Calculated properties

Hf0.5Zr0.5O2 (Pca2₁), (111) epitaxial film, biaxial strain of -2%, alloy modelled by one Hf16Zr16O64 SQS, spatially uniform switching by oxygen transit through the metal planes, via Pbcm; HSE06 on r2SCAN+rVV10 geometries (remark: not checked against measurements); polarization reversal barrier 163.3 meV per formula unit
silicon-I, Ga_{i}, charge +1, atom: Si with 4 Si at 2.35 to 2.43 Å and 1 Ga at 2.49 Å, 2.5 Å from the defect; HSE06 ΔSCF on r2SCAN geometries (remark: such values missed their lab check; one k-point can split like atoms by about 0.3 eV; the frozen core may make Si's shifts 10 to 20% too large); EB(Si 2p) − EB(Si 2p, perfect crystal) 0.63 eV
amorphous Ga-Zn oxide (Ga:Zn = 1:5), O atom (of a hydroxyl; neighbours Zn at 1.92 Å (which has 4 O), Zn at 2.07 Å (4 O), Zn at 2.09 Å (4 O); H at 0.997 Å; 1.0 Å from the defect) at interstitial H (charge +1; as a hydroxyl; nearest metals Zn at 2.3 Å, Zn at 2.4 Å, Zn at 2.5 Å, Zn at 2.7 Å and Zn at 3.0 Å); HSE06 on r2SCAN geometries (remark: such values missed their lab check; a learned potential made the glass); ¹⁷O quadrupole coupling constant (C_Q) -4.38 MHz; electric field gradient asymmetry parameter 0.75
acac* + N2H4* → Hacac* + NH2NH* on Ru(10-15), Hacac: acetylacetone (enol), acac: acetylacetonate; rev-vdW-DF2 (remark: not checked against measurements); reaction energy E_rxn, non-interacting separate adsorbates 0.06 eV